1. thermal atomic layer deposition of Rh on Rh(111) using [RhCl(PF3)2]2 and Si2H6, doses: 10 Pa for 2 s then 100 Pa for 10 s, with 5 s purges: a mean-field microkinetic model on optB88-vdW//rev-vdW-DF2 (worse than guessing on published processes) (remark: this model missed its lab check; some by-products' volatility is assumed; self-limited growth, with solid Rh2P favoured) net areal density of Rh atoms added per cycle at 300 °C 29 atoms/nm²